{"compound": "YMgSn3", "space_group": "Pbcm", "method": "r²SCAN", "formation enthalpy [eV atom⁻¹]": -0.39}
{"compound": "Nb14RhPt", "space_group": "Cmmm", "method": "r²SCAN", "formation enthalpy [eV atom⁻¹]": -0.18}
{"compound": "C18H20B2F6MnN12Sb", "space_group": "P-1", "method": "r2SCAN+rVV10", "formation enthalpy [eV atom⁻¹]": -0.39}
{"compound": "UZr2Se6", "space_group": "P-31m", "method": "r2SCAN+rVV10", "formation enthalpy [eV atom⁻¹]": -1.52}